r²SCAN gives the (100) surface of SrLa4Pt4 [I4/m] (19.1 Å film) a γ_surf of 0.7 J/m².
LDA predicts that a neutral Al monovacancy (V_Al) (site 1 of 4) in Al₄Ga₂P₃As₃ [Pm] (calculated in a cell of 24 atoms) (remark: doubtful) has a total spin moment m_s of the cell of 0.000 μB and a max. atomic spin moment m_s of 0.000 μB.
r²SCAN gives W substituting for Fe (site 1 of 2) in FeSi2 [Cmce] (6.25% W) (remark: doubtful) a calculated largest gap near E_F of 0.424 eV. Measurements on undoped FeSi2 (Cmce) find a band gap of 0.88 eV (thermal gap, extrapolated to 0 K, intrinsic resistivity).
sX-LDA predicts that HgCsFCl₂ [P2₁/m] (remark: doubtful) has a hole effective mass (harmonic mean over directions) of 3.562 m_0.
HSE gives HfZr2Ga2 [P4/mbm] an E_f of -0.6 eV per atom.
GGA-PBEsol gives Ba2CuAgF12 [C2/m] a density of states within about 0.4 eV of the Fermi energy of 0.522 states/eV per atom and a BaAgF₆–BaCuF₆ mixing energy (C2/m endmembers as reference) of 7.143 meV per atom.
B3PW91 gives TiCa₂GeO₆ [I4/m] (remark: doubtful: it includes the strain energy of another functional's geometry) a CaTiO₃–CaGeO₃ mixing energy (I4/mcm endmembers as reference) of -21.55 meV per atom.
HSE predicts that AlCuEr [P-62m] has a calculated energy band gap of 0.0 eV.
GGA-PBEsol gives B substituting for Zn (site 2 of 2) in BeZn4S5 [I-4m2] (1 in 20) a ΔE_sub of 3.3 eV.
r²SCAN+D3(BJ)-ATM predicts that a neutral Mo monovacancy (V_Mo) in GaPtMo₆ [Pm-3] (calculated in a cell of 32 atoms) has a density of states within about 0.4 eV of the Fermi energy of 0.722 states/eV per atom.
N12 predicts that the (110) surface of TaPt [Cmcm] (8.1 Å film) has a density of states within about 0.2 eV of the Fermi energy of 0.727 states/eV per atom.
GGA-PBEsol gives a (110) film of YAg2In (about 10 Å thick, with Au for the outermost Ag) a calculated energy band gap of 0.0 eV.
r²SCAN predicts that Bi substituting for Te (Bi_Te) (next to 1 Cd, 1 Hg and 2 Mg) in HgCdMg₂Te₄ [Amm2] (1-in-16 replacement) has a unit cell dimension a of 4.583 Å, a b lattice parameter of 9.230 Å, a lattice parameter c of 13.13 Å, a ⟨d⟩ from the doped site to its 4 NNs of 2.858 Å and a lattice volume change on a per-atom basis of 0.500 %.
AM05 gives Cu₂CaBaSi₂ (11-20) [P-3m1] (film thickness 6.1 Å) a calculated energy band gap of 0.0 eV.
MS2 gives ramsdellite TiO₂ (100) [Pnma] (film thickness 14.1 Å) (remark: doubtful: it includes the strain energy of another functional's geometry) a γ_surf of 0.8 J/m². In the lab, TiO2 (rutile, P42/mnm) shows a mean surface energy of 2.2 J/m² (anhydrous surface).
SCAN gives NaRbO (100) [P4/nmm] (film thickness 8.1 Å) an ionization energy of 2.0 eV.
HSE predicts that Y3Co2Sn3 [C2/m] has a calculated energy band gap of 0.0 eV.
HSE predicts that Zn substituting for Al (next to 3 As and 1 P) in In3Al3PAs5 [Pm] (1 in 6) (remark: doubtful: it includes the strain energy of another functional's geometry) has a ΔE_sub of 1.4 eV.
r²SCAN predicts that InRh₂Y₂ (010) [Immm] (film thickness 5.8 Å) has a calculated energy band gap of 0.0 eV.
HSE gives AgAu₂RhMg₄ (11-20) [R-3m] (film thickness 9.1 Å) a calculated energy band gap of 0.0 eV.
GGA-PBEsol predicts that TiWMoCo5 [Amm2] has a density of states within about 0.4 eV of the Fermi energy of 1.098 states/eV per atom, a near-E_F spin polarization of 1.72 % and a max. atomic spin moment m_s of 0.379 μB.
r²SCAN gives Sn₄ZnRh₂ (10-11) [R-3m] (film thickness 3.7 Å) a density of states within about 0.2 eV of the Fermi energy of 0.629 states/eV per atom.
BEEF-vdW predicts that Ga substituting for Ta (Ga_Ta) in ferroelectric TaLiO₃ (25% Ga doping) has a total spin moment m_s of the cell of 1.999 μB and a max. atomic spin moment m_s of 0.521 μB.
r²SCAN+SOC predicts that a neutral Ir-on-Sc antisite (Ir_Sc) (next to 4 Al, 4 Ir and 6 Sc) in Al₃IrSc₄ [Pmmm] (calculated in a cell of 32 atoms) has a density of states within about 0.4 eV of the Fermi energy of 0.417 states/eV per atom.
GGA-PBEsol gives Hf substituting for Zr (Hf_Zr) (site 2 of 2) in V₂Zr₃C₅ [R-3m] (1-in-12 replacement) (remark: doubtful: the cell isn't fully relaxed) a ΔE_sub of -0.2 eV.
r²SCAN+D3(BJ) predicts that Cl substituting for S (Cl_S) in InHS [P-1] (1-in-8 replacement) has a ΔE_sub of 0.8 eV.
rev-vdW-DF2 predicts that a neutral Sr monovacancy (V_Sr) in Cu₂MgSr [P6₃/mmc] (32-atom supercell, elemental reference states) (remark: doubtful: it includes the strain energy of another functional's geometry) has a defect formation enthalpy ΔH_f of 2.6 eV.
r²SCAN predicts that Pb substituting for In (Pb_In) in MAX-phase InZr₂N (1-in-8 replacement) (remark: doubtful: the k-mesh, or the interpolation on it, may be too coarse) has a lattice parameter c of 14.92 Å, a ⟨d⟩ from the doped site to its 12 NNs of 3.208 Å and a lattice volume change on a per-atom basis of 0.138 %.
r²SCAN+D4 gives the (100) surface of InAl5As6 [C2] (18.3 Å film) a γ_surf of 1.0 J/m².
TASK predicts that a 2D form of In₂SeS [Pmn2₁] (3 layers thick) has a CBM depth below vacuum of 3.9 eV.
TM predicts that a neutral Sn monovacancy (V_Sn) in Si₃Ge₂Sn [I-4m2] (30-atom supercell, elemental reference states) (remark: doubtful: it includes the strain energy of another functional's geometry) has a defect formation enthalpy ΔH_f of 1.4 eV.
rVV10 gives a 2D form of Hf₅Se₆Te₄ [Cm] (thickness 1 layer) an E_f of -1.0 eV per atom.